bare Ru(0001), surface Ru atom (bonded to 9 Ru, and to Br of the adsorbate; level with the adsorbate-free surface's top heavy atom; one of 4 alike) beside intact adsorbed HfBr4, coverage 0.99 per nm²; RPBE ΔSCF on r²SCAN+rVV10 geometries (remark: its lab check passed, but had no case like this); E_B(Ru 3d5/2) (E_F = 0, calibrated to one experimental line) 279.62 eV; Ru 3d5/2 chemical shift referenced to the substrate's own Ru 3d5/2 line -0.37 eV